Calculated properties

Al₂Mn₃Sc₂B₃ (C2/m, no. 12) | r2SCAN (remark: the magnetic order is undecided) | site magnetic moment (max.): 3.67 μ_B | magnetization: 0.00 T | magnitude of the spin polarization at the Fermi level: 0.00 % | lowest energy among non-FM spin configurations, referenced to FM: 0.0 meV per magnetic atom
ZrNi₃O₅ (P4/mmm, no. 123) | r2SCAN+U (remark: the magnetic order is undecided) | site magnetic moment (max.): 1.64 μ_B | magnetization: 0.00 T | magnitude of the spin polarization at the Fermi level: 0.00 % | lowest energy among non-FM spin configurations, referenced to FM: -13 meV per magnetic atom
Ag₂CoSO₄F₃(010) surface (P1, no. 1) | r2SCAN (remark: perhaps lowered by a distortion) | surface energy γ: 0.32 J/m2
Sr3Au2O4 (P21/c) | r2SCAN | volumetric mass density: 7.16 g/cc | energy above the convex hull of competing phases: 92 meV/atom | cohesion energy: 4.63 eV per atom
C₆H₂O₂N₄Se₉S₂ (C2, no. 5) | HSE06+D3 | calculated band gap Eg: 2.20 eV
Ni₂NbTi (Pmmn, no. 59) | r2SCAN | volume per atom: 13.9 A^3/atom
Cu₃LaO₆ (Imma, no. 74) | r2SCAN | net magnetic moment μ: 0.00 Bohr magnetons per atom
SrFe2O3(O2) (Amm2) | r2SCAN+U | volumetric mass density: 4.47 g/cc | energy above the convex hull of competing phases: 152 meV/atom
ordered Rb₀.₅Li₀.₅NO₃ (P2₁, no. 4) | r2SCAN | volumetric mass density: 2.49 g/cc | energy above the convex hull of competing phases: 20 meV/atom | cohesion energy: 3.92 eV per atom
IrRuCo₂ (I4̄m2, no. 119) | r2SCAN | bulk elastic modulus: 221 GPa
KCuMoO₅H (Pnma, no. 62) | a study of an altermagnet's splitting in HSE06 (with r2SCAN's k-mesh correction) (remark: from a coarse k-mesh) | HSE06-calculated average altermagnetic (AM) splitting of opposite-spin bands: 0.007 eV
VCrCaNaO₄ (P2/m, no. 10) | r2SCAN | ΔEf: -2.48 eV per atom